compound & system & method & remark & result \\
\hline
Ti single atom on pristine 1H-phase WS2 monolayer, free-standing & where it lands & r²SCAN+rVV10 & this method missed its lab check & d⊥ from the sheet mid-plane 3.03 angstrom \\
single Cu adatom on a free-standing pristine 1T-HfSe2 monolayer & where it lands & r²SCAN+rVV10 & this method missed its lab check & d⊥ from the sheet mid-plane 1.79 angstrom \\
Zr on free-standing 1L h-BN with a V_B whose 3 under-coordinated rim atoms are replaced by O & at the transition state for passing through & r²SCAN+rVV10 & the highest hop lies on one face, not in the crossing & d⊥ from the sheet mid-plane 1.88 angstrom; net atomic charge of Zr from Bader analysis 1.02 e; Hirshfeld magnetic moment of Zr 1.63 μ_B; total spin magnetic moment 2 μ_B; nearest-neighbour Zr–O distance 1.98 angstrom; nearest-neighbour Zr–B distance 2.23 angstrom \\
one W atom on free-standing graphene with a divacancy whose 4 rim atoms are replaced by N & where it lands & r²SCAN+rVV10 & this method missed its lab check & d⊥ from the sheet mid-plane 0.66 angstrom \\
isolated Ru atom on suspended defect-free single-layer 2H-MoS2, strained 2% biaxially in tension & where it lands & r²SCAN+rVV10 & this method missed its lab check & d⊥ from the sheet mid-plane 2.66 angstrom \\
single Ga adatom on free-standing monolayer h-BN with an H-terminated six-atom ring vacancy (6 rim atoms, one H each) & where it lands & r²SCAN+rVV10 & this method missed its lab check & d⊥ from the sheet mid-plane 1.89 angstrom \\
one tin atom on an unsupported 1H-MoSe2 monolayer with two neighbouring columns of selenium removed & at the transition state for passing through & r²SCAN+rVV10 & - & d⊥ from the sheet mid-plane 1.64 angstrom; net atomic charge of Sn from Bader analysis 0.22 e; Hirshfeld magnetic moment of Sn 0.00 μ_B; total spin magnetic moment 0 μ_B; nearest-neighbour Sn–Mo distance 2.65 angstrom; energy required to deform the sheet 2.12 eV \\
lone lead atom on a free-standing one-layer 1T-PtS2 membrane with two S vacancies, one in each face and as near each other as possible & where it lands & r²SCAN+rVV10 & this method missed its lab check & d⊥ from the sheet mid-plane 2.13 angstrom \\
Ir single atom on pristine 1H-phase MoTe2 monolayer, free-standing & where it lands & r²SCAN+rVV10 & this method missed its lab check & d⊥ from the sheet mid-plane 2.79 angstrom \\
one silver atom on an unsupported 1H-WS2 monolayer with two neighbouring columns of sulfur removed & at the transition state for passing through & r²SCAN+rVV10 & - & d⊥ from the sheet mid-plane 0.00 angstrom; net atomic charge of Ag from Bader analysis -0.07 e; Hirshfeld magnetic moment of Ag 0.11 μ_B; total spin magnetic moment 1 μ_B; nearest-neighbour Ag–W distance 2.37 angstrom; nearest-neighbour Ag–S distance 2.67 angstrom \\
individual Rh atom on a free-standing 1H-MoTe2 membrane with a single-atom Mo vacancy & at the transition state for passing through & r²SCAN+rVV10 & - & d⊥ from the sheet mid-plane 1.94 angstrom; net atomic charge of Rh from Bader analysis -0.21 e; Hirshfeld magnetic moment of Rh 0.37 μ_B; total spin magnetic moment 1 μ_B; nearest-neighbour Rh–Te distance 2.43 angstrom; energy required to deform the sheet 1.08 eV \\
single Nb atom on freestanding 1H-MoS2 monolayer with an S divacancy formed by removing the top and bottom S atoms of one column & at the transition state for passing through & r²SCAN+rVV10 & - & d⊥ from the sheet mid-plane 0.55 angstrom; net atomic charge of Nb from Bader analysis 0.79 e; Hirshfeld magnetic moment of Nb 0.23 μ_B; total spin magnetic moment 1 μ_B; nearest-neighbour Nb–Mo distance 2.39 angstrom; nearest-neighbour Nb–S distance 2.58 angstrom \\
single Al adatom on a free-standing pristine hexagonal SiO2 bilayer & at the transition state for passing through & r²SCAN+rVV10 & - & d⊥ from the sheet mid-plane 1.30 angstrom; net atomic charge of Al from Bader analysis 0.21 e; Hirshfeld magnetic moment of Al 0.62 μ_B; total spin magnetic moment 1 μ_B; nearest-neighbour Al–O distance 2.70 angstrom; nearest-neighbour Al–Si distance 3.05 angstrom \\
single K adatom on freestanding graphene with a trivacancy (V3) & at the transition state for passing through & r²SCAN+rVV10 & - & d⊥ from the sheet mid-plane 0.17 angstrom; net atomic charge of K from Bader analysis 0.76 e; Hirshfeld magnetic moment of K 0.12 μ_B; total spin magnetic moment 1 μ_B; nearest-neighbour K–C distance 2.13 angstrom; energy required to deform the sheet 2.04 eV \\
lone copper atom on a free-standing one-layer 1T-TiS2 membrane with two S vacancies, one in each face and as near each other as possible & at its deepest site & r²SCAN+rVV10 & - & d⊥ from the sheet mid-plane 1.56 angstrom; net atomic charge of Cu from Bader analysis 0.44 e; nearest-neighbour Cu–S distance 2.13 angstrom; nearest-neighbour Cu–Ti distance 2.63 angstrom \\
one Nb atom on free-standing pristine monolayer 1H-MoSe2 & at the transition state for passing through & r²SCAN+rVV10 & - & d⊥ from the sheet mid-plane 2.43 angstrom; net atomic charge of Nb from Bader analysis 1.08 e; Hirshfeld magnetic moment of Nb 0.42 μ_B; total spin magnetic moment 1 μ_B; nearest-neighbour Nb–Se distance 2.38 angstrom; nearest-neighbour Nb–Mo distance 2.56 angstrom \\
single Au atom on freestanding pristine graphene & where it lands & r²SCAN+rVV10 & this method missed its lab check & d⊥ from the sheet mid-plane 2.42 angstrom \\
one He atom on free-standing pristine monolayer InSe & in its physisorption well & r²SCAN+rVV10 & - & absolute height relative to the sheet midplane 5.87 angstrom; net atomic charge of He from Bader analysis 0.00 e; shortest distance between the guest He and the Se atoms of the sheet 3.83 angstrom; largest sheet-atom displacement 0.00 angstrom; net magnetic moment 0.00 μ_B \\
isolated Ru atom on suspended defect-free single-layer 2H-WSe2, strained 6% biaxially in tension & where it lands & r²SCAN+rVV10 & this method missed its lab check & d⊥ from the sheet mid-plane 2.63 angstrom \\
one Pd atom on free-standing monolayer 1H-MoS2 with two S vacancies, one in each face and as close as they can be, at 2% biaxial tension & at the transition state for passing through & r²SCAN+rVV10 & - & d⊥ from the sheet mid-plane 0.40 angstrom; net atomic charge of Pd from Bader analysis -0.63 e; Hirshfeld magnetic moment of Pd 0.00 μ_B; total spin magnetic moment 0 μ_B; nearest-neighbour Pd–Mo distance 2.33 angstrom; energy required to deform the sheet 2.85 eV \\
one Ne atom on free-standing graphene with a divacancy whose 4 rim atoms are replaced by O & in its physisorption well & r²SCAN+rVV10 & - & absolute height relative to the sheet midplane 2.36 angstrom; in-plane distance from the defect centre 0.06 angstrom; net atomic charge of Ne from Bader analysis -0.01 e; shortest distance between the guest Ne and the O atoms of the sheet 3.01 angstrom; shortest distance between the guest Ne and the C atoms of the sheet 3.44 angstrom; largest sheet-atom displacement 0.01 angstrom \\
one Au atom on free-standing pristine monolayer GaSe & where it lands & r²SCAN+rVV10 & this method missed its lab check & d⊥ from the sheet mid-plane 4.25 angstrom \\
single Ti atom on freestanding 1H-MoS2 monolayer with an S divacancy formed by removing the top and bottom S atoms of one column & where it lands & r²SCAN+rVV10 & this method missed its lab check & d⊥ from the sheet mid-plane 1.82 angstrom \\
one silver atom on an unsupported 1H-WSe2 monolayer with two neighbouring columns of selenium removed & at the transition state for passing through & r²SCAN+rVV10 & - & d⊥ from the sheet mid-plane 0.00 angstrom; net atomic charge of Ag from Bader analysis -0.34 e; Hirshfeld magnetic moment of Ag 0.08 μ_B; total spin magnetic moment 1 μ_B; nearest-neighbour Ag–W distance 2.51 angstrom; energy required to deform the sheet 3.04 eV \\
lone iridium atom on a free-standing one-layer 1T-TiS2 membrane with two S vacancies, one in each face and as near each other as possible & where it lands & r²SCAN+rVV10 & this method missed its lab check & d⊥ from the sheet mid-plane 1.07 angstrom \\
individual Bi atom on free-standing graphene with a pore-6 defect (six atoms of one ring removed), its 6 edge atoms each decorated with a single F & at the transition state for passing through & r²SCAN+rVV10 & the highest hop lies on one face, not in the crossing & d⊥ from the sheet mid-plane 3.27 angstrom; net atomic charge of Bi from Bader analysis 0.48 e; Hirshfeld magnetic moment of Bi 2.30 μ_B; total spin magnetic moment 3 μ_B; nearest-neighbour Bi–F distance 2.27 angstrom; energy required to deform the sheet 1.66 eV \\
one Fe atom on free-standing monolayer 1H-MoS2 with a 21.8° tilt boundary of pentagons and heptagons, with S-S bonds & at the transition state for passing through & r²SCAN+rVV10 & - & d⊥ from the sheet mid-plane 0.78 angstrom; net atomic charge of Fe from Bader analysis 0.75 e; Hirshfeld magnetic moment of Fe 2.73 μ_B; total spin magnetic moment 4 μ_B; nearest-neighbour Fe–S distance 2.20 angstrom; nearest-neighbour Fe–Mo distance 2.61 angstrom \\
one He atom on free-standing graphene with a divacancy whose 4 rim atoms are replaced by O & in its physisorption well & r²SCAN+rVV10 & - & absolute height relative to the sheet midplane 2.47 angstrom; in-plane distance from the defect centre 0.04 angstrom; net atomic charge of He from Bader analysis 0.00 e; shortest distance between the guest He and the O atoms of the sheet 3.10 angstrom; shortest distance between the guest He and the C atoms of the sheet 3.54 angstrom; largest sheet-atom displacement 0.00 angstrom \\
one V atom on free-standing pristine graphene & at the transition state for passing through & r²SCAN+rVV10 & - & d⊥ from the sheet mid-plane 0.24 angstrom; net atomic charge of V from Bader analysis 1.53 e; Hirshfeld magnetic moment of V 1.32 μ_B; total spin magnetic moment 1 μ_B; nearest-neighbour V–C distance 1.89 angstrom; energy required to deform the sheet 13.05 eV \\
single Nb adatom on a free-standing pristine 1T-SnS2 monolayer & at its deepest site & r²SCAN+rVV10 & - & d⊥ from the sheet mid-plane 0.35 angstrom; net atomic charge of Nb from Bader analysis 1.86 e; Hirshfeld magnetic moment of Nb 0.50 μ_B; total spin magnetic moment 1 μ_B; nearest-neighbour Nb–S distance 2.37 angstrom \\
single In atom on freestanding 1H-WSe2 monolayer with an Se divacancy formed by removing the top and bottom Se atoms of one column & where it lands & r²SCAN+rVV10 & this method missed its lab check & d⊥ from the sheet mid-plane 2.91 angstrom \\
single Mo atom on free-standing graphene with a single C vacancy (biaxial tension, 2%) & where it lands & r²SCAN+rVV10 & this method missed its lab check & d⊥ from the sheet mid-plane 1.29 angstrom \\